Simulation summary

1. monoclinic Ag2CdGeSe3Te (space group Cm): HSE V/N 28.0 Å³ per atom
2. tetragonal Zr4PtIn2Ga (space group I4/mmm): SevenNet-l3i5 (machine-learned potential) (remark: doubtful: it relaxed to a cell whose proportions differ from the given one's by over 8%) V/N 20.5 Å³ per atom